DFT results

When a tetragonal hafnium oxide(100) slab (5.3 Å film) is calculated with PBE0@PBE, the ionization energy is 6.2 eV.

When a 2D sheet of rhombohedral ordered In0.5Ga0.5S (R3m) (1 layer) is calculated with PBEsol (remark: doubtful), the ionization energy is 6.5 eV.

When the (001) surface of wolframite-type MgWO4 (P2/c) (9.9 Å film) is calculated with r2SCAN, the ionization energy is 7.5 eV.

When a (001) slab of MgSiO3 (magnesium metasilicate) (about 7 Å thick, with Se for the outermost O) is calculated with WC, the ionization energy is 4.9 eV.

When the (001) facet of orthorhombic InI (indium(I) iodide) (Cmcm) (11.7 Å film) is calculated with PBE, the ionization energy is 5.3 eV.

When the (110) facet of tetragonal LiGaS2 (lithium thiogallate) (I-42d) (10.0 Å film) is calculated with WC, the ionization energy is 6.3 eV.

We ran HSE06 on an orthorhombic TiSnS4(110) slab (Imma) (5.0 Å film) and found that its ionization energy is 6.5 eV.

We ran PBE on an orthorhombic ordered Mg0.5Zn0.5O(100) slab (Ama2) (8.2 Å film) and found that its ionization energy is 5.6 eV.

We ran HSE06@PBE on an orthorhombic HfSnS4(110) slab (Imma) (5.1 Å film) and found that its ionization energy is 6.6 eV.

When the (11-20) surface of CdZnTe2 (P3m1) (4.4 Å film) is calculated with PBE0@PBE, the ionization energy is 6.5 eV.

When the (010) surface of Au2S3 (Fdd2) (10.6 Å film) is calculated with WC, the ionization energy is 5.2 eV.

We ran PBE on a M'-yttrium tantalate(010) slab (11.1 Å film) and found that its ionization energy is 7.5 eV.

When a monoclinic ordered Si0.5Ge0.5O2(100) slab (P21) (4.4 Å film) is calculated with LDA, the ionization energy is 8.5 eV.

We ran LDA on the (11-20) surface of CuPt-ordered InGaP2 (R3m) (6.0 Å film) and found that its ionization energy is 5.5 eV.

When a 2D sheet of ordered In0.5Ga0.5Se is calculated with PBEsol+D3 (remark: doubtful), the ionization energy is 5.3 eV.

We ran PBEsol+D3(BJ) on an orthorhombic lithium indium diselenide(010) slab (4.2 Å film) and found that its ionization energy is 6.2 eV.

When a rhombohedral Al2CS(11-20) slab (R3m) (5.2 Å film) is calculated with r2SCAN, the ionization energy is 4.4 eV.

We ran PBEsol on a polar orthorhombic zirconia(100) slab (10.5 Å film) and found that its ionization energy is 7.3 eV.

We ran SCAN on a 2D sheet of monoclinic SnPt2S3Se3 (Cm) (2 layers) (remark: doubtful) and found that its ionization energy is 5.7 eV.

Experiment gives HgS (phase not stated) an ionisation energy of 5.9 eV (photoelectric threshold). When a beta-mercury sulfide(110) slab (6.3 Å film) is calculated with PBEsol, the ionization energy is 5.5 eV.

We ran HSE06 on a 2D sheet of rhombohedral CrBr3 (chromium tribromide) (R-3) (2 layers) and found that its ionization energy is 7.5 eV.

When a (110) slab of InP (indium phosphide) (about 8 Å thick, with Sb for the outermost P) is calculated with PBEsol, the ionization energy is 4.3 eV.

In the lab, SnO2 (P42/mnm) shows an ionisation energy of 7.9 eV. We ran r2SCAN on the (0001) facet of trigonal SnO2 (tin dioxide) (P3221) (6.4 Å film) and found that its ionization energy is 8.4 eV.

We ran PBE0@PBE on the (11-20) surface of MgZnTe2 (P3m1) (11.2 Å film) and found that its ionization energy is 6.4 eV.

When the (100) facet of orthorhombic Ca2SnO4 (calcium orthostannate) (Pbam) (8.6 Å film) is calculated with PBE+rVV10L, the ionization energy is 5.6 eV.

When a trigonal In3PAs2(11-20) slab (P3m1) (8.5 Å film) is calculated with r2SCAN+rVV10, the ionization energy is 5.3 eV.

We ran PBE on a B-type yttrium oxide(100) slab (4.5 Å film) and found that its ionization energy is 4.8 eV.

When the (110) facet of thortveitite (scandium disilicate) (5.1 Å film) is calculated with PBEsol, the ionization energy is 7.0 eV.

We ran rSCAN on a (100) slab of Ga2O3 (gallium oxide) (about 12 Å thick, with In for the outermost Ga) and found that its ionization energy is 7.1 eV.

When a sheet of Ge2PBr is calculated with HSE06@PBE, the ionization energy is 5.7 eV.

When an orthorhombic BaAg2TiSe4(001) slab (I222) (8.4 Å film) is calculated with LDA, the ionization energy is 5.6 eV.

We ran LDA on an orthorhombic zinc germanium nitride(100) slab (Pna21) (10.8 Å film) and found that its ionization energy is 5.7 eV.